DFT results

We ran HSE06 on r2SCAN geometries on an O atom (bonded to 2 Ga and 1 Zn; 2.69 Å from the defect) at an O vacancy (charge +2; the missing O was bonded to 1 Ga and 2 Zn; nearest metals Zn at 2.1 Å, Zn at 3.1 Å, Zn at 3.3 Å, Zn at 3.4 Å and In at 3.4 Å) in reduced-density amorphous InGaZnO4 (ρ = 5.24 g cm⁻³) (remark: such values missed their lab check; a learned potential made the glass; includes a lasting rearrangement of the glass) and found that its ¹⁷O QCC (C_Q) is 5.10 MHz.